Calculations on cubic Ag2AuIn [F-43m] with r2SCAN meta-GGA yield a computed VBM–CBM gap of 0.0 eV.
Calculations on cubic Al2RuCu [Fm-3m] with BEEF-vdW yield a computed VBM–CBM gap of 0.0 eV.